PBEsol+SOC run on Sc2MnOs2Sn (space group P-3m1) finished: average DOS within approximately ±0.2 eV of the Fermi level = 0.445 states/eV per atom, largest atomic spin magnetic moment = 3.143 μB, maximum on-site orbital magnetic moment (absolute value) = 0.034 μB
r2SCAN run on TiCo2Ge (space group Fm-3m), +2% biaxial strain in the (110) plane finished: volume = 12.5 Å^3/atom
r2SCAN+rVV10 run on Hf2SnSSe5 (space group Cm) finished: mh* (harmonic average over directions) = 0.529 m₀
PET-MAD-S 1.6 (machine-learned potential) run on ZnY2 (space group P4/mmm) finished: second-order elastic constant C44 = 36.20 GPa, Poisson's ratio νH in the Hill approximation = 0.258, longitudinal wave velocity of the polycrystalline aggregate = 4.160 km s⁻¹, transverse sound velocity vt of the polycrystalline aggregate = 2.377 km s⁻¹, Debye temperature from elastic constants = 264.4 K
mBEEF run on InHf2Ti (space group P4/mmm) finished: average DOS within approximately ±0.2 eV of the Fermi level = 0.947 states/eV per atom, ⟨vF⟩ = 3.017 10⁵ m/s
r2SCAN run on Sn2GeSTe2 (space group P3m1), at 2 GPa finished: lattice parameter a = 4.213 Å, c-axis length = 10.63 Å, mass density = 6.072 g/cm3, average nearest-neighbor distance = 2.857 Å, minimum first-shell distance around S = 2.744 Å, maximum first-shell bond length around sulfur = 2.988 Å
SevenNet-l3i5 (machine-learned potential) run on La4Cu2LiZnSi4 (space group Imm2) finished: heat of formation = -0.63 eV atom⁻¹
PBEsol run on Cu2InScSe3S (space group P1) (remark: doubtful) finished: average ε∞ = 10.17, n∞ (orientational average) = 3.189